DFT results

RPA+ on r2SCAN's orbitals run on strontium titanium trioxide (SrTiO3), Co hopping between interstitial positions, tetragonal, q = +2, unpaired electrons: 1 (remark: The search reached its limit of time before it had tried every likely hop, so a lower path is likelier than usual; If the spin changes on the way, to 3 unpaired electrons, the barrier in r2SCAN could be as low as 1.56 eV; If the spin changes on the way, to 3 unpaired electrons, the barrier in HSE06 could be as low as 1.48 eV; this method missed its lab check) finished: migration energy E_m for 3D transport = 1.86 eV
HSE06 on a learned potential's paths run on orthorhombic Ga2Ca2O5 in Ima2, #46, Ca vacancy (V(Ca)) diffusion, ion charge: 2, path: the easiest finished: migration energy = 1.73 eV
RPA+ on r2SCAN's orbitals run on gallium monophosphide (GaP), Mn hopping between interstitial positions, zinc-blende, q = +2, unpaired electrons: 5 finished: migration energy E_m for 3D transport = 0.96 eV
hybrid DFT (HSE06) run on diindium trioxide (In2O3), Fe hopping between interstitial positions, bixbyite, q = +2, unpaired electrons: 4 (remark: this method missed its lab check) finished: migration energy E_m for 3D transport = 0.56 eV
DFT (r2SCAN) run on orthorhombic yttrium(III) fluoride (YF3) in Pnma, #62, Si hopping between interstitial positions, orthorhombic, q = +4 (remark: 1 of the search's elastic bands or relaxations gave no result, which could hide a lower path) finished: migration energy along [0 1 0] = 2.35 eV, three-dimensional diffusion barrier (upper limit) = 2.64 eV
HSE06 on a learned potential's paths run on CuAu-I-type GaSb0.5As0.5, As hopping between interstitial positions, path: the easiest finished: migration energy = 0.97 eV
DFT (r2SCAN) run on hexagonal boron nitride (BN) in P6_3/mmc, #194, C hopping between interstitial positions, hexagonal, q = 0, unpaired electrons: 2 finished: energy barrier for migration within the (0 0 1) plane = 0.62 eV, three-dimensional diffusion barrier (upper limit) = 2.44 eV
DFT (r2SCAN) run on rhombohedral aluminum(III) oxide (Al2O3) in R-3c, #167, vacancy-mediated Ga diffusion on the Al sublattice, corundum, q = -3 finished: migration barrier for 3D percolation = 2.38 eV, highest transition state energy for dopant hopping = 2.10 eV
hybrid DFT (HSE06) run on orthorhombic hafnium(IV) oxide (HfO2) in Pca2_1, #29, Ni hopping between interstitial positions, polar orthorhombic, q = +2, unpaired electrons: 2 finished: migration energy along [0 0 1] = 2.41 eV
RPA+ on r2SCAN's orbitals run on zirconium(IV) oxide (ZrO2), vacancy-mediated Ge diffusion on the Zr sublattice, monoclinic, q = -4 (remark: this method missed its lab check) finished: migration energy along the [0 0 1] direction = 2.70 eV
hybrid DFT (HSE06) run on silicon(IV) oxide (SiO2), Ag hopping between interstitial positions, α-quartz, q = +1 (remark: this method missed its lab check) finished: migration energy along the [0 0 1] direction = 0.06 eV
hybrid DFT (HSE06) run on SiC, Ge migration by the interstitial mechanism, 3C, charge 0 (remark: this method missed its lab check) finished: migration energy E_m for 3D transport = 1.92 eV
RPA+ on HSE06's orbitals run on hafnium(IV) silicate (HfSiO4), B hopping between interstitial positions, zircon-type, q = -1 (remark: this method missed its lab check) finished: migration energy along the [0 1 0] direction = 1.27 eV
DFT (r2SCAN) run on cubic zinc monoselenide (ZnSe) in F-43m, #216, vacancy-mediated Cl diffusion on the Se sublattice, zinc-blende, q = +1 finished: migration barrier for 3D percolation = 2.23 eV
DFT (r2SCAN) run on HfZrO4 in Pc, Sb migration by the interstitial mechanism, ordered ferroelectric, charge +5 (remark: The r2SCAN search in the smaller supercell gave a path whose top lies 0.3 eV above this path's highest saddle in that same cell; In r2SCAN the search met a form with two or more host atoms on other elements' sites, 2.4 eV under the path's top) finished: energy barrier for migration within the (0 1 0) plane = 2.74 eV, three-dimensional diffusion barrier (upper limit) = 3.75 eV
RPA+ on r2SCAN's orbitals run on gallium mononitride (GaN), vacancy-mediated Ti diffusion on the Ga sublattice, wurtzite, q = -2 (remark: this method missed its lab check) finished: (0 0 1) in-plane migration barrier = 2.34 eV
hybrid DFT (HSE06) run on ordered In0.5Ga0.5As, Na hopping between interstitial positions, ordered zinc-blende, q = +1 finished: (0 0 1) in-plane migration barrier = 0.81 eV
r2SCAN on a learned potential's paths run on trigonal ZnCuBa2O2Se2 in P3m1, #156, Cu vacancy (V(Cu)) diffusion, path: the easiest finished: migration energy = 0.89 eV
RPA+ on HSE06's orbitals run on carbon (C), Sb hopping between interstitial positions, diamond-cubic, q = 0, unpaired electrons: 1 (remark: r2SCAN's value in the smaller cell, where this and the later corrections are taken, differs from the larger cell's by 0.35 eV; The program warned of lost_moment) finished: migration energy E_m for 3D transport = 5.84 eV
DFT (r2SCAN) run on trigonal germanium(IV) oxide (GeO2) in P3_121, #152, Pt hopping between interstitial positions, α-quartz, q = 0 finished: migration energy along [0 0 1] = 0.71 eV, three-dimensional diffusion barrier (upper limit) = 1.17 eV
CCSD(T) embedded in RPA+ run on Si3N4, Mg migration by the interstitial mechanism, β-phase, charge +2 (remark: this method missed its lab check) finished: migration energy along the [0 0 1] direction = 0.10 eV
DFT (r2SCAN) run on moly disulfide (MoS2), Li hopping between interstitial positions, bulk 2H, q = +1 (remark: this method missed its lab check) finished: (0 0 1) in-plane migration barrier = 0.53 eV
hybrid DFT (HSE06) run on cubic elemental silicon (Si) in Fd-3m, #227, As hopping between interstitial positions, diamond-cubic, q = -1 finished: migration barrier for 3D percolation = 0.66 eV
DFT (r2SCAN) run on cubic titanium(IV) carbide (TiC) in Fm-3m, #225, vacancy-mediated N diffusion on the C sublattice, rock-salt finished: migration barrier for 3D percolation = 3.94 eV, highest transition state energy for dopant hopping = 3.94 eV